Simulation summary

thermal ALD of NiSi on Ni/Si-terminated NiSi(111) from Ni(CH2CHCH2)2, then Si2Cl6, then H2, doses: 10 Pa for 2 s then 100 Pa for 10 s then 100 Pa for 10 s, with 5 s purges by a mean-field microkinetic model on optB88-vdW//rev-vdW-DF2 (worse than guessing on published processes) (remark: this model missed its lab check; growth from the precursor alone may be false; the model has no sink for the precursor's carbon, so any that stays limits growth; self-limited growth, off the film's composition, with solid C favoured) → net Ni growth per cycle (300 °C) 1.1 atoms/nm², net Si growth per cycle (300 °C) 0.00 atoms/nm²
thermal ALD of NiSi2 on Si-terminated NiSi2(111) from Ni(dmap)2, then SiH3N(CH3)2, doses: 10 Pa for 2 s then 100 Pa for 10 s, with 5 s purges, dmap: 1-dimethylamino-2-propoxide by a mean-field microkinetic model on r2SCAN+rVV10//rev-vdW-DF2 (worse than guessing on published processes) (remark: this model missed its lab check; growth from the precursor alone may be false; the model has no sink for the precursor's carbon, so any that stays limits growth; saturation is unsure, as dense layers rebuild the surface; no growth of NiSi2, with solid SiO2 favoured; that may be false, as this functional puts deposition too far uphill; not yet steady) → net Ni growth per cycle (100 °C) 0.00 atoms/nm², net Si growth per cycle (100 °C) 0.010 atoms/nm², net Ni growth per cycle (300 °C) 0.00 atoms/nm², net Si growth per cycle (300 °C) 0.0096 atoms/nm²